Calculated properties

Within r2SCAN meta-GGA, a Ga atom (bonded to 4 O; 3.93 Å from the defect) at an O vacancy holding one H (charge -1; as H on metal; the missing O was bonded to 1 In, 1 Ga and 2 Zn; nearest metals Zn at 1.9 Å, Ga at 1.9 Å, In at 2.3 Å, Zn at 2.4 Å and Ga at 3.5 Å) in low-density a-InGaZnO₄ model with ρ = 5.53 g·cm⁻³ (remark: such values missed their lab check; a learned potential made the glass; it may ionize in a larger cell; metals trap two of the electrons, and in HSE06 such forms are almost never as stable as charge +1) is found to have a ⁷¹Ga C_Q of -14.0 MHz and an asymmetry parameter of the nuclear quadrupole interaction of 0.15.